Computed values

With PET-OMat-S (machine-learned potential), we obtain for ordered CuCl0.8Br0.2 in I4/mmm a volume of 17 Å³ per atom.